First-principles data

Ru(0001), with a full layer of H in fcc hollows versus amorphous SiO2 with 4.1 OH per nm², initial uptake of HfCl4 after the inhibitor (dimethylamino)trimethylsilane (100 Pa; a full layer wherever it stays), gas-phase precursor at a pressure of 10 Pa
functional: transition-state theory on r2SCAN+rVV10 (no better than guessing on published processes)
remark: this method missed its lab check on sticking probabilities; first steps on ideal surfaces, not a film's selectivity; one patch of a glass that a learned potential made; the limits are for a further step that takes 1 s or no time; the slab has a lower form; this approach missed its lab check on selectivity; uptake on SiO2 may be too high
lower limit of log10 of the uptake rate on H-covered Ru over that on SiO2 (150 °C): -1.6
lower limit of log10 of the uptake rate on H-covered Ru over that on SiO2 (250 °C): -3.5
upper limit of log10 of the uptake rate on H-covered Ru over that on SiO2 (150 °C): 2.7
upper limit of log10 of the uptake rate on H-covered Ru over that on SiO2 (250 °C): 2.3